Calculated properties

Compound & Symmetry & Case & Theory & Remark & Average electron effective mass [m₀] \\
\hline
Pb3Ti2SnO9 & Pm & +2% biaxial strain in the (001) plane, other dimensions held & GGA-PBEsol & doubtful & 7.67 \\